Relaxed structures from a DFT study of Si substituting for Hf at the (100) twin boundary in monoclinic HfO2

They can include metastable forms and reference structures, such as a clean host or a free molecule. Learned potentials proposed many of the starting structures, and made any amorphous part.

A periodic cell (96 Hf and 192 O atoms), relaxed in r2SCAN:
288
Lattice="10.3634 5.2949 0 0 10.5898 0 0 0 30.2967" pbc="T T T"
Hf 4.158 2.696 0.154
Hf 1.141 5.343 0.154
Hf 6.323 5.343 0.154
Hf 4.158 7.99 0.154
Hf 9.34 7.99 0.154
Hf 1.141 10.638 0.154
Hf 6.323 10.638 0.154
Hf 9.34 13.285 0.154
O 0.479 1.765 1.208
O 4.82 4.412 1.208
O 0.479 7.06 1.208
O 5.661 7.06 1.208
O 4.82 9.707 1.208
O 10.002 9.707 1.208
O 5.661 12.355 1.208
O 10.002 15.002 1.208
O 3.078 2.653 1.898
O 2.222 5.3 1.898
O 7.403 5.3 1.898
O 3.078 7.948 1.898
O 8.259 7.948 1.898
O 2.221 10.595 1.898
O 7.403 10.595 1.898
O 8.259 13.243 1.898
Hf 1.571 1.756 2.945
Hf 3.728 4.404 2.945
Hf 1.571 7.051 2.945
Hf 6.753 7.051 2.945
Hf 3.728 9.698 2.945
Hf 8.91 9.698 2.945
Hf 6.753 12.346 2.945
Hf 8.91 14.993 2.945
O 0.019 0.394 3.813
O 0.098 3.041 3.813
O 5.28 3.041 3.813
O 0.019 5.689 3.813
O 5.201 5.689 3.813
O 0.098 8.336 3.813
O 5.28 8.336 3.813
O 5.201 10.984 3.813
O 2.61 3.182 4.334
O 2.689 5.83 4.334
O 7.871 5.83 4.334
O 2.61 8.477 4.334
O 7.792 8.477 4.334
O 2.689 11.124 4.334
O 7.871 11.124 4.334
O 7.792 13.772 4.334
Hf 1.137 4.468 5.203
Hf 6.319 4.468 5.203
Hf 4.163 7.115 5.203
Hf 9.344 7.115 5.203
Hf 1.137 9.763 5.203
Hf 6.319 9.762 5.203
Hf 4.163 12.41 5.203
Hf 9.344 12.41 5.203
O 0.492 0.927 6.244
O 4.807 3.575 6.244
O 0.492 6.222 6.244
O 5.674 6.222 6.244
O 4.807 8.87 6.244
O 9.989 8.87 6.244
O 5.674 11.517 6.244
O 9.989 14.164 6.244
O 3.083 1.807 6.948
O 2.217 4.454 6.948
O 7.398 4.454 6.948
O 3.083 7.102 6.948
O 8.264 7.102 6.948
O 2.217 9.749 6.948
O 7.398 9.749 6.948
O 8.264 12.397 6.948
Hf 1.572 0.914 7.989
Hf 3.728 3.561 7.989
Hf 1.572 6.208 7.989
Hf 6.753 6.208 7.989
Hf 3.728 8.856 7.989
Hf 8.909 8.856 7.989
Hf 6.753 11.503 7.989
Hf 8.909 14.151 7.989
O 0.098 2.199 8.858
O 0.02 4.847 8.858
O 5.201 4.847 8.858
O 0.098 7.494 8.858
O 5.28 7.494 8.858
O 0.02 10.141 8.858
O 5.202 10.142 8.858
O 5.28 12.789 8.858
O 2.61 2.34 9.378
O 2.689 4.987 9.379
O 7.871 4.987 9.379
O 2.61 7.634 9.379
O 7.792 7.635 9.379
O 2.689 10.282 9.378
O 7.871 10.282 9.379
O 7.792 12.929 9.379
Hf 1.137 3.625 10.247
Hf 6.319 3.625 10.247
Hf 4.162 6.272 10.247
Hf 9.344 6.272 10.247
Hf 1.137 8.92 10.247
Hf 6.319 8.919 10.247
Hf 4.162 11.567 10.247
Hf 9.344 11.567 10.247
O 4.811 2.729 11.293
O 0.488 5.376 11.293
O 5.67 5.376 11.293
O 4.811 8.024 11.294
O 9.993 8.024 11.294
O 0.488 10.671 11.293
O 5.67 10.671 11.293
O 9.993 13.319 11.293
O 2.229 3.615 11.984
O 3.071 6.262 11.984
O 8.252 6.262 11.984
O 2.228 8.91 11.984
O 7.41 8.91 11.984
O 3.071 11.557 11.984
O 8.252 11.557 11.984
O 7.41 14.205 11.984
Hf 3.732 2.685 13.038
Hf 1.568 5.333 13.038
Hf 6.749 5.333 13.038
Hf 3.732 7.98 13.038
Hf 8.914 7.98 13.038
Hf 1.567 10.627 13.038
Hf 6.749 10.627 13.038
Hf 8.913 13.275 13.038
O 0.074 1.389 13.9
O 0.043 4.036 13.9
O 5.225 4.036 13.9
O 0.074 6.684 13.9
O 5.256 6.684 13.9
O 0.043 9.331 13.9
O 5.225 9.331 13.9
O 5.256 11.979 13.9
O 2.665 1.389 14.439
O 2.634 4.036 14.44
O 7.816 4.036 14.44
O 2.665 6.684 14.44
O 7.847 6.684 14.44
O 2.634 9.331 14.44
O 7.816 9.331 14.44
O 7.847 11.979 14.44
Hf 1.141 2.685 15.302
Hf 4.158 5.333 15.302
Hf 9.34 5.333 15.302
Hf 1.141 7.98 15.302
Hf 6.323 7.98 15.302
Hf 4.158 10.627 15.302
Hf 9.34 10.627 15.302
Hf 6.323 13.275 15.302
O 0.479 0.969 16.356
O 4.821 3.616 16.356
O 0.479 6.263 16.356
O 5.66 6.263 16.356
O 4.821 8.911 16.356
O 10.002 8.911 16.356
O 5.66 11.558 16.356
O 10.002 14.206 16.356
O 2.221 2.728 17.046
O 3.078 5.375 17.046
O 8.259 5.375 17.046
O 2.221 8.023 17.046
O 7.403 8.023 17.046
O 3.078 10.67 17.046
O 8.259 10.67 17.046
O 7.403 13.318 17.046
Hf 1.571 0.977 18.093
Hf 3.728 3.624 18.093
Hf 1.571 6.272 18.093
Hf 6.753 6.272 18.093
Hf 3.728 8.919 18.093
Hf 8.91 8.919 18.093
Hf 6.753 11.567 18.093
Hf 8.91 14.214 18.093
O 0.019 2.339 18.962
O 0.098 4.987 18.962
O 5.28 4.987 18.962
O 0.019 7.634 18.962
O 5.201 7.634 18.962
O 0.098 10.282 18.962
O 5.28 10.282 18.962
O 5.201 12.929 18.962
O 2.689 2.198 19.482
O 2.611 4.846 19.482
O 7.792 4.846 19.482
O 2.689 7.493 19.482
O 7.87 7.493 19.482
O 2.611 10.141 19.482
O 7.792 10.141 19.482
O 7.87 12.788 19.482
Hf 1.137 3.56 20.351
Hf 6.318 3.56 20.351
Hf 4.162 6.208 20.351
Hf 9.344 6.208 20.351
Hf 1.137 8.855 20.351
Hf 6.318 8.855 20.351
Hf 4.162 11.503 20.351
Hf 9.344 11.503 20.351
O 0.491 1.806 21.392
O 4.808 4.454 21.392
O 0.491 7.101 21.392
O 5.673 7.101 21.392
O 4.808 9.749 21.392
O 9.989 9.749 21.392
O 5.673 12.396 21.392
O 9.989 15.044 21.392
O 2.217 3.574 22.096
O 3.083 6.221 22.096
O 8.264 6.221 22.096
O 2.217 8.869 22.096
O 7.398 8.869 22.096
O 3.083 11.516 22.096
O 8.264 11.516 22.096
O 7.398 14.164 22.096
Hf 1.572 1.82 23.137
Hf 3.728 4.467 23.137
Hf 1.572 7.115 23.137
Hf 6.753 7.115 23.137
Hf 3.728 9.762 23.137
Hf 8.909 9.762 23.137
Hf 6.753 12.409 23.137
Hf 8.909 15.057 23.137
O 0.098 0.534 24.006
O 0.02 3.182 24.006
O 5.201 3.182 24.006
O 0.098 5.829 24.006
O 5.28 5.829 24.006
O 0.02 8.476 24.006
O 5.201 8.476 24.006
O 5.28 11.124 24.006
O 2.689 3.041 24.527
O 2.61 5.688 24.527
O 7.792 5.688 24.527
O 2.689 8.336 24.527
O 7.871 8.336 24.527
O 2.61 10.983 24.527
O 7.792 10.983 24.527
O 7.871 13.63 24.527
Hf 1.137 4.403 25.395
Hf 6.319 4.403 25.395
Hf 4.162 7.051 25.395
Hf 9.344 7.051 25.395
Hf 1.137 9.698 25.395
Hf 6.319 9.698 25.395
Hf 4.162 12.346 25.395
Hf 9.344 12.346 25.395
O 0.487 2.653 26.443
O 4.812 5.3 26.443
O 9.994 5.3 26.443
O 0.487 7.947 26.443
O 5.668 7.947 26.443
O 4.812 10.595 26.443
O 9.994 10.595 26.442
O 5.668 13.242 26.443
O 3.07 1.764 27.132
O 2.23 4.412 27.132
O 7.412 4.412 27.132
O 3.07 7.059 27.132
O 8.251 7.059 27.132
O 2.23 9.707 27.132
O 7.412 9.707 27.132
O 8.251 12.354 27.132
Hf 1.568 2.695 28.187
Hf 3.732 5.343 28.187
Hf 8.913 5.343 28.187
Hf 1.567 7.99 28.187
Hf 6.749 7.99 28.187
Hf 3.732 10.638 28.187
Hf 8.913 10.638 28.187
Hf 6.749 13.285 28.187
O 0.074 1.344 29.049
O 0.043 3.992 29.049
O 5.225 3.992 29.049
O 0.074 6.639 29.049
O 5.256 6.639 29.049
O 0.043 9.286 29.049
O 5.225 9.287 29.049
O 5.256 11.934 29.049
O 2.634 3.992 29.588
O 2.665 6.639 29.588
O 7.847 6.639 29.588
O 2.634 9.287 29.588
O 7.816 9.287 29.588
O 2.665 11.934 29.588
O 7.847 11.934 29.588
O 7.816 14.582 29.588

A slab (95 Hf, 192 O and 1 Si atoms), relaxed in r2SCAN:
288
Lattice="10.3634 5.2949 0 0 10.5898 0 0 0 42.43" pbc="T T F"
O 0.943 1.683 6.503
O 1.652 4.33 6.503
O 6.834 4.33 6.503
O 0.943 6.978 6.503
O 6.125 6.978 6.503
O 1.652 9.625 6.503
O 6.834 9.625 6.503
O 6.125 12.272 6.503
Hf 2.227 2.737 7.527
Hf 0.368 5.384 7.527
Hf 5.55 5.384 7.527
Hf 2.227 8.032 7.527
Hf 7.408 8.032 7.527
Hf 0.368 10.679 7.527
Hf 5.55 10.679 7.527
Hf 7.408 13.326 7.527
O 3.953 4.088 8.286
O 3.824 6.736 8.286
O 9.005 6.736 8.286
O 3.953 9.383 8.286
O 9.135 9.383 8.286
O 3.824 12.031 8.286
O 9.005 12.031 8.286
O 9.135 14.678 8.286
O 1.327 1.259 8.965
O 1.268 3.907 8.965
O 6.45 3.907 8.965
O 1.327 6.554 8.965
O 6.508 6.554 8.965
O 1.268 9.201 8.965
O 6.45 9.202 8.965
O 6.508 11.849 8.965
Hf 4.925 2.645 9.729
Hf 2.852 5.293 9.729
Hf 8.034 5.293 9.729
Hf 4.925 7.94 9.729
Hf 10.106 7.94 9.729
Hf 2.852 10.588 9.729
Hf 8.034 10.588 9.729
Hf 10.106 13.235 9.729
O 3.453 3.544 10.767
O 4.324 6.191 10.767
O 9.506 6.192 10.767
O 3.453 8.839 10.767
O 8.635 8.839 10.767
O 4.324 11.486 10.767
O 9.506 11.486 10.767
O 8.635 14.134 10.767
O 0.847 2.669 11.486
O 1.748 5.316 11.486
O 6.93 5.316 11.486
O 0.847 7.964 11.486
O 6.028 7.964 11.486
O 1.748 10.611 11.486
O 6.93 10.611 11.486
O 6.028 13.259 11.486
Hf 0.232 0.909 12.52
Hf 2.363 3.557 12.52
Hf 0.232 6.204 12.52
Hf 5.413 6.204 12.52
Hf 2.363 8.852 12.52
Hf 7.545 8.852 12.52
Hf 5.413 11.499 12.52
Hf 7.545 14.147 12.52
O 3.844 2.27 13.382
O 3.933 4.917 13.382
O 9.115 4.917 13.382
O 3.844 7.565 13.382
O 9.025 7.565 13.382
O 3.933 10.212 13.382
O 9.115 10.212 13.382
O 9.025 12.86 13.382
O 1.335 2.128 13.912
O 1.26 4.775 13.912
O 6.442 4.775 13.912
O 1.335 7.423 13.912
O 6.517 7.423 13.912
O 1.26 10.07 13.912
O 6.442 10.07 13.912
O 6.517 12.717 13.912
Hf 4.963 3.491 14.773
Hf 2.814 6.138 14.773
Hf 7.996 6.138 14.773
Hf 4.963 8.785 14.773
Hf 10.144 8.786 14.773
Hf 2.814 11.433 14.773
Hf 7.996 11.433 14.773
Hf 10.144 14.08 14.773
O 3.454 4.384 15.814
O 4.322 7.032 15.814
O 9.504 7.032 15.814
O 3.454 9.679 15.814
O 8.636 9.679 15.814
O 4.322 12.327 15.814
O 9.504 12.327 15.814
O 8.636 14.974 15.814
O 0.863 3.506 16.519
O 6.044 3.506 16.519
O 1.732 6.154 16.519
O 6.914 6.154 16.52
O 0.863 8.801 16.52
O 6.044 8.801 16.519
O 1.732 11.449 16.519
O 6.914 11.449 16.519
Hf 0.221 1.752 17.56
Hf 2.374 4.399 17.56
Hf 7.556 4.399 17.56
Hf 0.221 7.046 17.56
Hf 5.402 7.046 17.56
Hf 2.374 9.694 17.56
Hf 7.556 9.694 17.56
Hf 5.402 12.341 17.56
O 3.849 3.114 18.428
O 3.928 5.761 18.428
O 9.109 5.761 18.428
O 3.849 8.408 18.428
O 9.03 8.409 18.428
O 3.928 11.056 18.428
O 9.11 11.056 18.428
O 9.031 13.703 18.428
O 1.337 2.973 18.949
O 1.258 5.62 18.949
O 6.44 5.62 18.949
O 1.337 8.268 18.95
O 6.518 8.268 18.949
O 1.258 10.915 18.949
O 6.44 10.915 18.949
O 6.519 13.563 18.949
Hf 2.81 1.688 19.817
Hf 4.966 4.335 19.817
Hf 2.81 6.983 19.817
Hf 7.992 6.983 19.817
Hf 4.966 9.63 19.817
Hf 10.148 9.63 19.817
Hf 7.992 12.278 19.817
Hf 10.148 14.925 19.817
O 4.317 2.584 20.864
O 3.46 5.232 20.865
O 8.642 5.233 20.865
O 4.317 7.879 20.864
O 9.498 7.88 20.865
O 3.459 10.526 20.864
O 8.642 10.528 20.865
O 9.497 13.176 20.866
O 1.717 1.697 21.554
O 0.878 4.345 21.553
O 6.059 4.344 21.554
O 1.717 6.992 21.554
O 6.899 6.992 21.554
O 0.877 9.639 21.554
O 6.059 9.64 21.554
O 6.899 12.287 21.554
Hf 0.216 2.629 22.608
Hf 2.38 5.276 22.609
Hf 7.561 5.275 22.608
Hf 0.216 7.924 22.609
Hf 5.397 7.922 22.608
Hf 2.379 10.57 22.608
Hf 7.56 10.57 22.609
Hf 5.398 13.216 22.608
O 3.873 3.923 23.469
O 3.904 6.571 23.47
O 9.086 6.573 23.472
O 3.871 9.217 23.47
O 9.055 9.221 23.47
O 3.903 11.865 23.468
O 9.085 11.869 23.473
O 9.054 14.516 23.474
O 1.312 1.277 24.01
O 1.282 3.926 24.01
O 6.465 3.923 24.01
O 1.312 6.573 24.011
O 6.495 6.57 24.009
O 1.281 9.22 24.011
O 6.464 9.218 24.008
O 6.495 11.866 24.01
Hf 2.807 2.627 24.87
Hf 4.971 5.273 24.871
Hf 10.152 5.277 24.874
Hf 2.806 7.923 24.876
Hf 7.991 7.923 24.869
Hf 4.967 10.568 24.87
Hf 10.152 10.574 24.873
Hf 7.989 13.22 24.872
O 3.467 4.344 25.923
O 4.307 6.986 25.925
O 9.486 6.987 25.933
O 3.466 9.637 25.926
O 8.655 9.636 25.926
O 4.309 12.286 25.921
O 9.483 12.286 25.934
O 8.658 14.93 25.936
O 1.723 2.587 26.613
O 0.867 5.241 26.616
O 6.057 5.228 26.614
O 1.717 7.883 26.62
O 6.905 7.882 26.607
O 0.873 10.532 26.616
O 6.055 10.528 26.609
O 6.91 13.179 26.618
Hf 0.224 1.687 27.666
Hf 2.367 4.341 27.656
Hf 7.561 4.332 27.673
Hf 0.212 6.992 27.674
Hf 5.411 6.979 27.656
Hf 2.367 9.627 27.667
Hf 7.557 9.631 27.659
Hf 5.408 12.279 27.655
O 3.927 2.972 28.516
O 3.852 5.613 28.532
O 3.927 8.251 28.506
O 9.104 8.261 28.527
O 3.856 10.908 28.511
O 9.031 10.912 28.54
O 9.043 5.608 28.556
O 9.101 13.562 28.562
O 1.254 3.129 29.044
O 1.334 5.773 29.049
O 6.444 8.407 29.041
O 6.523 11.065 29.04
O 6.524 5.76 29.052
O 1.249 8.418 29.068
O 1.341 11.056 29.057
O 6.436 13.705 29.06
Hf 2.83 1.752 29.9
Hf 4.953 4.394 29.915
Hf 2.822 7.041 29.911
Hf 8.011 7.04 29.922
Hf 4.966 9.692 29.894
Hf 10.133 9.706 29.918
Hf 7.986 12.347 29.946
Hf 10.142 14.999 29.971
O 3.447 8.778 30.901
O 4.316 11.423 30.946
O 3.484 3.465 30.965
O 4.29 6.112 30.984
O 9.503 6.149 30.987
O 8.672 8.764 30.974
O 9.489 11.449 30.974
O 8.64 14.092 31.006
O 1.669 1.811 31.588
O 0.9 4.495 31.644
O 6.859 7.046 31.644
O 6.149 9.732 31.583
O 6.07 4.394 31.662
O 1.711 7.096 31.678
O 6.886 12.351 31.699
O 0.897 9.752 31.751
Hf 0.283 0.93 32.736
Hf 2.282 3.51 32.668
Hf 5.441 6.093 32.717
Hf 0.255 6.201 32.719
Hf 2.389 8.813 32.688
Hf 7.509 8.763 32.692
Hf 5.403 11.368 32.705
Hf 7.499 14.074 32.744
O 4.09 9.755 33.231
O 3.866 4.61 33.525
O 9.097 4.727 33.545
O 3.876 7.258 33.532
O 9.003 7.359 33.481
O 9.022 10.047 33.474
O 3.757 12.44 33.522
O 9.062 12.681 33.529
O 1.034 2.511 33.952
O 6.38 7.557 34.128
O 6.54 4.915 34.166
O 1.34 5.087 34.17
O 1.224 7.785 34.203
O 6.542 10.186 34.175
O 1.782 10.661 34.176
O 6.293 12.856 34.16
Si 3.044 11.57 34.84
Hf 8.119 6.209 34.93
Hf 4.812 8.84 34.854
Hf 9.931 8.901 34.928
Hf 8.075 11.495 34.904
Hf 4.654 3.431 34.963
Hf 2.957 6.201 35.002
Hf 9.912 14.131 35.038
O 4.095 10.593 35.595
O 3.127 2.353 35.76
O 8.649 7.836 35.938
O 4.109 4.977 36.034
O 9.433 5.189 35.988
O 3.624 7.775 36.002
O 9.376 10.521 35.956
O 8.551 13.136 35.959

A slab (95 Hf, 192 O and 1 Si atoms), relaxed in r2SCAN:
288
Lattice="10.3634 5.2949 0 0 10.5898 0 0 0 42.43" pbc="T T F"
O 0.937 1.689 6.499
O 1.646 4.336 6.499
O 6.828 4.336 6.499
O 0.937 6.984 6.499
O 6.119 6.984 6.499
O 1.646 9.631 6.499
O 6.828 9.631 6.499
O 6.119 12.279 6.499
Hf 2.221 2.743 7.523
Hf 0.362 5.39 7.523
Hf 5.544 5.39 7.523
Hf 2.221 8.038 7.523
Hf 7.402 8.038 7.523
Hf 0.362 10.685 7.523
Hf 5.544 10.685 7.523
Hf 7.402 13.333 7.523
O 3.947 4.095 8.282
O 3.818 6.742 8.282
O 9 6.742 8.282
O 3.947 9.39 8.282
O 9.129 9.39 8.282
O 3.818 12.037 8.282
O 8.999 12.037 8.282
O 9.129 14.684 8.282
O 1.321 1.266 8.961
O 1.263 3.913 8.961
O 6.444 3.913 8.961
O 1.321 6.56 8.961
O 6.502 6.56 8.961
O 1.263 9.208 8.961
O 6.444 9.208 8.961
O 6.502 11.855 8.961
Hf 4.919 2.651 9.725
Hf 2.846 5.299 9.725
Hf 8.028 5.299 9.725
Hf 4.919 7.946 9.725
Hf 10.101 7.946 9.725
Hf 2.846 10.594 9.725
Hf 8.028 10.594 9.725
Hf 10.101 13.241 9.725
O 3.447 3.55 10.763
O 4.318 6.198 10.763
O 9.499 6.198 10.763
O 3.447 8.845 10.763
O 8.629 8.845 10.763
O 4.318 11.493 10.763
O 9.499 11.493 10.763
O 8.629 14.14 10.763
O 0.841 2.674 11.482
O 1.742 5.322 11.482
O 6.924 5.322 11.482
O 0.841 7.969 11.482
O 6.023 7.969 11.482
O 1.742 10.617 11.482
O 6.924 10.617 11.482
O 6.023 13.264 11.482
Hf 0.226 0.915 12.516
Hf 2.357 3.562 12.516
Hf 0.226 6.21 12.516
Hf 5.408 6.21 12.516
Hf 2.357 8.857 12.516
Hf 7.539 8.857 12.516
Hf 5.408 11.505 12.516
Hf 7.539 14.152 12.516
O 3.837 2.275 13.378
O 3.927 4.923 13.378
O 9.109 4.923 13.378
O 3.837 7.57 13.378
O 9.019 7.57 13.378
O 3.927 10.218 13.378
O 9.109 10.218 13.378
O 9.019 12.865 13.378
O 1.329 2.133 13.908
O 1.254 4.78 13.908
O 6.436 4.78 13.908
O 1.329 7.428 13.908
O 6.511 7.428 13.908
O 1.254 10.075 13.908
O 6.436 10.075 13.908
O 6.511 12.723 13.908
Hf 4.957 3.496 14.769
Hf 2.808 6.143 14.769
Hf 7.989 6.143 14.769
Hf 4.957 8.791 14.769
Hf 10.138 8.791 14.769
Hf 2.808 11.438 14.769
Hf 7.989 11.438 14.769
Hf 10.138 14.086 14.769
O 3.448 4.39 15.81
O 4.316 7.037 15.81
O 9.498 7.037 15.81
O 3.448 9.685 15.81
O 8.63 9.684 15.81
O 4.316 12.332 15.81
O 9.498 12.332 15.81
O 8.63 14.979 15.81
O 0.857 3.511 16.515
O 6.038 3.511 16.515
O 1.726 6.159 16.515
O 6.907 6.159 16.515
O 0.856 8.806 16.515
O 6.038 8.806 16.515
O 1.726 11.454 16.515
O 6.907 11.454 16.515
Hf 0.214 1.756 17.556
Hf 2.368 4.404 17.556
Hf 7.55 4.404 17.556
Hf 0.214 7.051 17.557
Hf 5.396 7.051 17.557
Hf 2.368 9.699 17.556
Hf 7.55 9.699 17.556
Hf 5.396 12.346 17.556
O 3.842 3.118 18.425
O 3.921 5.766 18.425
O 9.103 5.766 18.425
O 3.842 8.413 18.425
O 9.024 8.413 18.424
O 3.921 11.061 18.425
O 9.103 11.06 18.425
O 9.024 13.708 18.424
O 1.33 2.977 18.945
O 1.252 5.625 18.946
O 6.433 5.625 18.945
O 1.33 8.272 18.945
O 6.512 8.272 18.946
O 1.252 10.92 18.945
O 6.433 10.92 18.945
O 6.512 13.567 18.946
Hf 2.803 1.692 19.814
Hf 4.959 4.34 19.814
Hf 2.804 6.987 19.814
Hf 7.985 6.987 19.814
Hf 4.96 9.635 19.814
Hf 10.141 9.634 19.814
Hf 7.985 12.282 19.814
Hf 10.141 14.929 19.814
O 4.309 2.589 20.862
O 3.454 5.237 20.862
O 8.634 5.236 20.861
O 4.309 7.885 20.861
O 9.491 7.884 20.861
O 3.454 10.532 20.861
O 8.635 10.531 20.861
O 9.492 13.178 20.861
O 1.71 1.701 21.55
O 0.87 4.348 21.551
O 6.052 4.348 21.551
O 1.711 6.996 21.551
O 6.892 6.995 21.55
O 0.87 9.643 21.55
O 6.053 9.643 21.55
O 6.892 12.291 21.551
Hf 0.208 2.632 22.606
Hf 2.371 5.279 22.606
Hf 7.553 5.279 22.605
Hf 0.209 7.926 22.605
Hf 5.391 7.927 22.605
Hf 2.371 10.575 22.605
Hf 7.554 10.574 22.606
Hf 5.39 13.222 22.606
O 3.866 3.929 23.469
O 3.897 6.577 23.47
O 9.077 6.575 23.465
O 3.866 9.224 23.468
O 9.047 9.223 23.468
O 3.897 11.871 23.469
O 9.079 11.869 23.468
O 9.046 14.516 23.466
O 1.305 1.281 24.006
O 1.275 3.928 24.007
O 6.455 3.928 24.008
O 1.306 6.575 24.006
O 6.486 6.575 24.007
O 1.275 9.223 24.005
O 6.456 9.223 24.007
O 6.488 11.87 24.007
Hf 2.801 2.632 24.871
Hf 4.962 5.28 24.87
Hf 10.141 5.279 24.865
Hf 2.802 7.927 24.866
Hf 7.979 7.926 24.871
Hf 4.963 10.575 24.87
Hf 10.144 10.573 24.87
Hf 7.981 13.221 24.87
O 3.464 4.346 25.927
O 4.296 6.992 25.931
O 9.484 6.997 25.919
O 3.465 9.639 25.927
O 8.642 9.641 25.925
O 4.301 12.288 25.928
O 9.485 12.29 25.922
O 8.637 14.94 25.921
O 1.718 2.592 26.612
O 0.868 5.238 26.614
O 6.041 5.236 26.616
O 1.718 7.888 26.607
O 6.896 7.878 26.614
O 0.861 10.532 26.604
O 6.045 10.529 26.613
O 6.899 13.176 26.615
Hf 0.215 1.695 27.656
Hf 2.37 4.343 27.664
Hf 7.543 4.338 27.661
Hf 0.224 6.988 27.656
Hf 5.391 6.977 27.67
Hf 2.357 9.635 27.657
Hf 7.544 9.626 27.663
Hf 5.399 12.275 27.665
O 3.92 2.974 28.529
O 3.843 5.617 28.545
O 9.018 5.628 28.511
O 9.104 8.27 28.525
O 3.843 10.909 28.525
O 9.035 10.914 28.517
O 9.103 13.565 28.511
O 3.904 8.26 28.55
O 1.245 8.415 29.046
O 6.419 8.403 29.045
O 1.33 11.065 29.033
O 1.257 3.122 29.051
O 1.335 5.774 29.057
O 6.51 5.756 29.06
O 6.522 11.05 29.053
O 6.428 13.701 29.056
Hf 2.813 1.748 29.918
Hf 4.938 4.388 29.923
Hf 8.001 7.04 29.912
Hf 4.927 9.673 29.907
Hf 10.138 9.699 29.915
Hf 8.026 12.34 29.885
Hf 10.126 15.007 29.917
Hf 2.792 7.071 29.955
O 8.615 8.806 30.944
O 8.622 14.089 30.947
O 3.477 3.46 30.989
O 4.295 6.14 30.975
O 9.493 6.156 30.95
O 3.433 8.822 31.002
O 4.335 11.432 30.952
O 9.516 11.441 30.951
O 1.724 1.726 31.645
O 0.899 4.403 31.649
O 0.877 9.704 31.611
O 6.936 12.328 31.634
O 6.044 4.395 31.689
O 6.887 7.029 31.659
O 1.696 7.081 31.704
O 6.013 9.639 31.663
Hf 5.513 11.41 32.624
Hf 0.257 0.842 32.745
Hf 2.284 3.436 32.726
Hf 0.259 6.118 32.725
Hf 5.422 6.139 32.689
Hf 7.539 8.766 32.698
Hf 7.517 14.068 32.704
Hf 2.262 8.832 32.771
O 3.851 4.731 33.496
O 8.951 4.758 33.489
O 3.905 7.441 33.484
O 9.019 7.366 33.486
O 9.068 10.019 33.457
O 9.118 12.693 33.474
O 3.975 12.563 33.571
O 3.737 10.159 33.744
O 1.102 2.353 34.022
O 1.369 4.936 34.148
O 1.183 10.131 34.06
O 6.585 10.204 34.059
O 6.425 12.869 34.119
O 6.443 4.929 34.233
O 1.258 7.546 34.233
O 6.387 7.559 34.15
Hf 4.811 3.624 34.919
Hf 2.919 6.23 34.905
Hf 8.087 6.215 34.941
Hf 4.88 8.8 34.922
Hf 9.971 8.84 34.916
Hf 8.15 11.524 34.919
Hf 9.977 14.203 34.922
Si 3.764 11.526 34.954
O 3.556 2.259 35.869
O 8.647 7.826 35.94
O 9.44 10.472 35.923
O 4.654 10.569 35.906
O 8.673 13.107 35.939
O 4.02 5.016 36.02
O 9.345 5.157 35.97
O 3.662 7.767 35.99
